Computed values

Crystal & Symmetry & Theory & Remark & Activation energy for oxygen migration by the vacancy mechanism along the most favourable path, calculated with HSE06 [eV] \\
\hline
magnesioferrite (MgFe₂O₄) & - & HSE06 (on a learned potential's structures, which DFT didn't relax again where its forces were small, with any size correction from that potential's own relaxations, and in HSE06's lattice) & here with no correction for the supercell's size & 0.97 \\
Ba6Mn5O16 & Cmce & a search for hops corrected in HSE06 (with a learned potential, which alone relaxed some or all structures) & here with no correction for the supercell's size & 0.49 \\